Calculated properties

Calculations on a surface Zn atom (bonded to 3 O, and to Cl of the adsorbate; 0.1 Å above the adsorbate-free surface's top heavy atom; one of 3 alike) beside the adsorbed product of the step TiCl3* → TiCl2* + Cl* (earlier: TiCl4 dissociates at its bond to Cl) on bare w-ZnO(10-10) (coverage 0.75 per nm²) with HSE06 ΔSCF on r2SCAN+rVV10 geometries (remark: its lab check passed, but had no case like this; its calibration, in a metal, may not carry over; the product may have lower forms) yield a Zn 2p3/2 core-level binding energy (CLBE, from the surface's pre-adsorption vacuum level, aligned to one measured peak) of 1026.80 eV.